Simulation summary

Q: What does DD-PBE0 on HSE06 geometries give for a V_N center in 2H-aluminium nitride (charge 0, spin 1/2, about Cs symmetry, nucleus: Al with 3 N at 1.89 to 1.93 Å, 3.12 Å from the atom with the most spin, mean of 3 alike)?
A: The aluminum-27 nuclear quadrupole coupling eQV_zz/h is 7.22 MHz and the Voronoi spin population of the atom is 0.153 electrons.

Task: estimate the PBEsol on HSE06 geometries result for a V_Al center in theta-aluminium oxide (charge -2, spin 1/2, on the Al site with 4 O at a mean 1.77 Å, about Cs symmetry, nucleus: Al with 4 O at 1.75 to 1.80 Å, 3.13 Å from the atom with the most spin, mean of 2 alike).
Answer: aluminum-27 nuclear quadrupole coupling eQV_zz/h 5.62 MHz and Voronoi spin population of the atom -0.001 electrons